Computed values

When Al-site Y next to Al-site Zr in w-AlN (charge 0, spin 1/2, about Cs symmetry, nucleus: Al with 4 N at 1.84 to 1.90 Å, 5.59 Å from the atom with the most spin, mean of 2 alike) is calculated with HSE06, the ²⁷Al nuclear quadrupole coupling constant (NQCC) is 3.36 MHz, the η_EFG is 0.50 and the atomic spin population (Voronoi partitioning) is 0.001 electrons.